Li3PaV2Te6 (C2/m, no. 12) by r2SCAN+rVV10 => hole effective mass at 19 degrees from the crystallographic c direction 4.8 m_e, mh at 19° to the (100) plane normal 5.5 m_e, effective mass of holes in the b direction 9.2 m_e
LiTlCdTe2 (C2/m, no. 12) by r2SCAN+rVV10 => electron effective mass me* along the b direction 0.17 m_e, effective electron mass at 7° to the a* axis 0.52 m_e, electron m* at 7° relative to the c axis 1.1 m_e
CsMoO2(NO3)3 (C2, no. 5) by HSE06 => calculated minimum direct band gap 4.42 eV, calculated band gap including spin-orbit coupling 4.41 eV
CaMo13P9 (P-6m2) by r2SCAN => mean atomic volume 14.7 Å³ per atom
Sr4CaFe2O6S2 (P-4m2, no. 115) by r2SCAN => mean atomic spin moment of iron including its induced spin density 4.9 Bohr magnetons
Heusler GdCu2In by r2SCAN => σ_abs/V for a small spherical nanoparticle in water at λ = 400–700 nm 20 μm²/μm³, σ_abs/V for a small spherical nanoparticle in water at λ = 700–1350 nm 5.7 μm²/μm³
Y2Rh3Al5 (Cmc21) by r2SCAN => formation energy from the elements -0.85 eV/atom
Sc8C3O3N (R-3m, no. 166) by r2SCAN => electron occupation of the 2p subshell per nitrogen atom 4.3, centroid of the occupied N 2p PDOS (EF = 0) -4.25 eV
Y8NiSe3S4 (R-3m, no. 166) by r2SCAN => L* 62, a* value 8, b* coordinate in CIELAB colour space 13, C* (CIELAB color) 15
Tc2O5F4 (P2_1/c, no. 14) by r2SCAN+rVV10 shifted to the HSE06 gap => long-wavelength index of refraction 2.01, clamped-ion dielectric permittivity ε(∞) 4.03, n at 589 nm 2.08, birefringence in the long-wavelength limit 0.262, birefringence at a wavelength of 589 nm 0.300, V-number 18
CsNaPuBr6 (P-31c, no. 163) by r2SCAN+rVV10 => mean atomic volume 40.9 Å³ per atom
Ba8RhPtAu2 (P2/m) by r2SCAN => formation energy from the elements -0.54 eV/atom
SrLaMnO4 (Cmcm) by r2SCAN+U => μ_0M_s 0.49 T, degree of spin polarisation at the Fermi energy 100 %
Nb11Co4Ir9 (Cmmm, no. 65) by r2SCAN => net magnetization 0.00 μB per atom
RbBeVO4 (Pna2_1, no. 33) by r2SCAN => mean atomic volume 14.8 Å³ per atom
Bi2B8O15 (P2_1, no. 4) by r2SCAN => B/G ratio 1.35, longitudinal speed of sound 3.73 km s⁻¹, shear sound velocity 2.28 km s⁻¹, average sound speed v_avg 2.52 km s⁻¹, characteristic Debye temperature Θ 327 K, κph,min 0.88 W/m-K